Calculated properties

Crystal, Symmetry, Functional, Relative energy vs. P2/m ordering [meV/atom]
TaNbO5, P21/m, DFT-PBEsol, 0.334